Simulation summary

LaTlO2 (space group R-3m); r²SCAN; density: 8.08 g/cm³; energy above competing phases: 112 meV/atom; cohesive energy: 5.36 eV/atom
GaBa (space group Cmcm); r²SCAN+rVV10 (remark: the magnetic order is undecided); largest atomic moment: 0.09 μB; magnetisation: 0.07 T; size of the spin polarisation at Fermi level: 11 %; lead of parallel spins over the best other order: 2.7 meV per magnetic atom
BeO (space group F-43m); r²SCAN; strongest Raman line above 50 cm⁻¹: 722 cm⁻¹; scattering efficiency of the strongest Raman line above 50 cm⁻¹: 9.1 10⁻⁹ per cm and steradian; scattering efficiency of all the Raman lines above 50 cm⁻¹, longitudinal ones aside: 9.1 10⁻⁹ per cm and steradian; share of the strongest Raman line in the spectrum's area: 100 %; highest vibration at Γ, without the longitudinal shift: 722 cm⁻¹; vs expt.: BeO (bromellite, P63mc): highest zone-centre phonon 1097 cm⁻¹ (Raman)
CoSi4 (space group I41/amd); r²SCAN; density: 4.10 g/cm³; energy above competing phases: 181 meV/atom; cohesive energy: 4.74 eV/atom; states at Fermi level: 0.26 per eV per atom
TlNa7Cl8 (space group Fm-3m); HSE; computed band gap with spin-orbit coupling: 4.82 eV
RuAsP (space group Pmn21); r²SCAN; density: 7.30 g/cm³; energy above competing phases: 6 meV/atom; cohesive energy: 4.75 eV/atom; vs expt.: RuAsP (loellingite, Pnnm): density 7.41 g/cm³ (298 K)
(111) HfScLaCaO6 surface (space group P21); r²SCAN; surface energy: 1.41 J/m2
FeMgSi2N4 (space group Pc); HSE; computed band gap: 3.51 eV
cubic sodium tungsten bronze W4Na3O12 (space group Im-3); r²SCAN; bulk modulus: 156 GPa
(10-17) NbBiCe2Ba4O12 surface (space group R-3); r²SCAN; surface energy: 0.69 J/m2
(110) GaInTe3 surface (space group Cc); r²SCAN+rVV10 (remark: perhaps lowered by a distortion); surface energy: 0.48 J/m2
SiPoO4 (space group I41/amd); a fit to the RPA's screening (on r²SCAN's bands); inverse range of the screening: 1.38 Å⁻¹
Ir5PtBeZnAl4 (space group Imm2); r²SCAN; net moment: 0.00 μB/atom
Zr4C3O (space group Pm-3m); r²SCAN; density: 6.78 g/cm³; energy above competing phases: 42 meV/atom; cohesive energy: 7.55 eV/atom; states at Fermi level: 0.24 per eV per atom
NbCuAlSi (space group Pmmm), (010) surface; r²SCAN; surface energy: 1.38 J/m2
Zr6Sc3K2O4N8 (space group Cm); r²SCAN; energy of formation: -2.29 eV/atom
NbTlO3 (space group P21/c); DD-r²SCANH with spin-orbit coupling; computed band gap: 3.59 eV
HfMnTe (space group P4/nmm); r²SCAN; computed band gap: 0.00 eV
In4Au2Eu (space group Pnma); r²SCAN; energy of formation: -0.52 eV/atom
(130) Zn2MgO3 surface (space group Immm); r²SCAN; surface energy: 0.92 J/m2
CuLi2I3 (space group Cmc21); HSE; computed least direct gap: 4.11 eV; density: 4.06 g/cm³; energy above competing phases: 6 meV/atom
Ga4BaO7 (space group P63/m); r²SCAN; energy of formation: -2.32 eV/atom
ordered Ga0.5Al0.5Te (space group P63mc); HSE; computed least direct gap: 1.68 eV; computed band gap with spin-orbit coupling: 1.13 eV
Cu3CaO4 (space group Pm-3n); r²SCAN; energy of formation: -1.40 eV/atom